DFT results

1. amorphous InGaZnO4 (cooled at 3 K/ps), O atom (bonded to 2 In, 1 Ga and 1 Zn; to 2 In and 1 Ga without the defect; 2.10 Å from the defect) at an O vacancy holding two H (charge 0; as two H on metals; the missing O was bonded to 2 In and 1 Zn; nearest metals In at 2.0 Å, In at 2.1 Å, Zn at 2.2 Å, Ga at 2.9 Å and Zn at 3.3 Å): LAK on r²SCAN geometries (remark: such values missed their lab check; a learned potential made the glass) ¹⁷O quadrupole coupling constant (C_Q) 1.86 MHz